Calculated properties

compound  functional  result
orthorhombic LaGaO3 (100)/tetragonal BaTiO3 (110) heterojunction  r²SCAN+rVV10 with HSE06 band edges  valence-band edge of LaGaO3 above that of BaTiO3 -0.352 eV; conduction-band edge of LaGaO3 above that of BaTiO3 1.87 eV
F-43m CdS(110) on Imma Zn2SnO4(010) [spinel (110)]  r²SCAN+rVV10 with HSE06 band edges  valence-band edge of CdS above that of Zn2SnO4 0.667 eV; conduction-band edge of CdS above that of Zn2SnO4 -0.0389 eV